Computed values

With r²SCAN, we obtain for La6MoO12 in R-3 a density ρ of 6.13 g/cm3, a decomposition energy (negative if stable) of 8 meV/atom and an atomization energy per atom of 6.77 eV/atom. With r²SCAN+U, we obtain for a neutral O vacancy in Sc3CrO6 in R-3 a net moment change per monovacancy (ΔM_vac) of 0.00 μ_B. Calculations on a (1 1 0) slab of orthorhombic thallium lanthanum oxide (TlLa3O6) in Cmc21 with r²SCAN yield a χ (semilocal DFT) of 2.92 eV and an ionization potential (semilocal DFT) of 5.24 eV. Calculations on Ni4Ru3 in I4/mmm with r²SCAN yield a ΔHf of 0.14 eV/atom. With r²SCAN, we obtain for rhombohedral Mn-Pd-Cu compound MnPd12Cu6 in R-3 a volume per atom of 13.9 Å3/atom. With RPBE, we obtain for a (1 0 0) slab of monoclinic Fe-Co-Zn compound FeCo6Zn3 in P21/m (remark: on (100), C next to Co, O to Co and Zn) a RPBE activation energy for CO2* dissociation of 1.13 eV, a dissociative adsorption barrier of gas-phase CO2 (RPBE) of 0.349 eV, an E_ads(dissociated CO2, adjacent fragments, RPBE) of -0.97 eV and an ETS for CO2 dissociation in RPBE of 0.35 eV. Calculations on a (0 0 1) slab of triclinic Ca16MnO32Si7 in P1 with r²SCAN yield a γ_surf of 0.98 J/m2. Calculations on olivine-type GdGeNaO4 with r²SCAN+U, at the ground state's structure yield an estimated EC − E_5d(Ce³⁺) of -0.22 eV. Calculations on monoclinic MgNi4O9 in P2/c with r²SCAN yield a flatness of the minimum-surface-energy crystal shape of 2.435 and a surface area fraction of the dominant form on the equilibrium crystal shape of 44 %. Calculations on a (0 1 5) slab of orthorhombic Nb-Pt compound NbPt2 in Immm with r²SCAN yield a WF of 4.89 eV. With r²SCAN, we obtain for the (100) surface of cubic perovskite SrFeO3 in Pm-3m (remark: on the FeO2 side of (100), with the saddle 0.32 eV below the gas) a r2SCAN activation energy for NH3 dissociation from the gas phase of 0.00 eV. With r²SCAN+rVV10, we obtain for a (2 1 1) slab of tetragonal In2SeSi in I-42d a γ_surf of 0.71 J/m2. Calculations on a (0 2 -1) slab of triclinic magnesium chloride (MgCl6) in P-1 with r²SCAN+rVV10 yield a γ_surf of 0.18 J/m2. Calculations on Ti-site Mn in cubic titanium vanadium oxide (TiV2O7) in Pa-3 with the study of a defect (r²SCAN, against HSE06's band edges) yield an E_form (mid-gap Fermi level, growth conditions favoring the defect) of 0.19 eV. Calculations on tetragonal zirconium telluride (ZrTe4) in P4/mcc with r²SCAN+rVV10 yield a volume per atom of 31.5 Å3/atom. Calculations on a (0 0 1) slab of triclinic U-Co-Ni compound U3Co2Ni4 in P-1 with r²SCAN yield an adsorption energy E_ads of C at the r2SCAN level of 1.584 eV, a CH3 adsorption energy (r2SCAN) of 0.02 eV and a ΔE(C*) − ΔE(CH3*) computed with r2SCAN of 1.56 eV.